## Ga$_2$Mo$_2$Ti (101) surface (P4/mbm, tetragonal), 9.1 Å thick layer
r²SCAN results
remark: doubtful: the cells may differ in a second way, such as a distortion that only some of them made, so their differences needn't come from the stated change
surface energy γ: 2.42 J m-2

## C$_2$GeSi$_3$ (010) surface (Cm, monoclinic), 7.8 Å thick layer
GGA-PBEsol results
surface energy γ: 1.39 J m-2

## Cu$_2$Mg$_3$Rh (10$\bar{1}$0) surface (P$\bar{3}$m1, trigonal), 7.6 Å thick layer
GGA-PBEsol results
surface energy γ: 1.26 J m-2

## FeNi$_5$ (010) surface (Cmmm, orthorhombic), 10.4 Å thick layer
GGA-PBEsol results
surface energy γ: 2.59 J m-2

## Pd$_3$Pt (100) surface (I4/mmm, tetragonal), 5.8 Å thick layer
mBEEF results
remark: doubtful: it includes the strain energy of another functional's geometry
surface energy γ: 1.61 J m-2

## AgAl$_3$NiPt (11$\bar{2}$0) surface (P3m1, trigonal), 5.8 Å thick layer
PET-OMat-S (machine-learned potential) results
surface energy γ: 1.22 J m-2

## Hg$_4$MgSe$_5$ (100) surface (I$\bar{4}$m2, tetragonal), 4.3 Å thick layer
r²SCAN results
surface energy γ: 0.20 J m-2

## Rh$_2$W (001) surface (I4$_1$/amd, tetragonal), 11.5 Å thick layer
r2SCAN+SOC results
remark: doubtful: it includes the strain energy of another functional's geometry
surface energy γ: 3.34 J m-2

## RuNi8 (I4/mmm), (110) surface, 10.5 Å film
r²SCAN results
surface energy γ: 2.54 J m-2

## Au$_3$Hf$_2$Rh (110) surface (P4mm, tetragonal), 4.9 Å thick layer
HSE06 results
remark: doubtful: it includes the strain energy of another functional's geometry
surface energy γ: 1.44 J m-2

## Mg$_2$SrZn$_2$ (100) surface (I4/mmm, tetragonal), 8.8 Å thick layer
PET-MAD-S 1.6 (machine-learned potential) results
surface energy γ: 0.80 J m-2

## Co2PdNi (P-6m2), (11-20) surface, 5.1 Å film
HSE06 results
remark: doubtful: it includes the strain energy of another functional's geometry
surface energy γ: 1.39 J m-2